* Ti$_{5}$MnSn$_{5}$ in Immm, No. 71: PBE E$_{f}$ -0.2 eV atom⁻¹
* CaScGa$_{8}$ in C2/m, No. 12: PET-OMat-S (machine-learned potential) E$_{f}$ -0.3 eV atom⁻¹
* ScGeSbTe$_{4}$ in Cmme, No. 67: SevenNet-0 (machine-learned potential) E$_{f}$ -0.4 eV atom⁻¹
* GaVGe$_{2}$ in R3m, No. 160: rev-vdW-DF2 E$_{f}$ 0.2 eV atom⁻¹
* ScBi$_{2}$FeO$_{6}$ in R3, No. 146: r2SCAN (remark: doubtful: it includes the strain energy of another functional's geometry) E$_{f}$ -2.0 eV atom⁻¹
* GaAl$_{2}$B$_{3}$N$_{6}$ in P3m1, No. 156: SevenNet-l3i5 (machine-learned potential) E$_{f}$ -0.8 eV atom⁻¹
* K2SnGeO4 in C2: LAK E$_{f}$ -1.8 eV atom⁻¹
* PbGeCO in P3m1, No. 156: MACE-MPA-0+D3(BJ) (machine-learned potential) E$_{f}$ -0.2 eV atom⁻¹